Calculations on the point defect Pt_i in hexagonal La2O3 with DD-RSH-CAM (remark: this charge state isn't settled) yield a Pt–La nearest-neighbour bond length for charge -2 of 2.67 angstrom.